Simulation summary

[HSE06] GaInAs2 (space group Cmmm): energy of mixing from InAs and GaAs in the P42/mnm structure = 13.60 meV/atom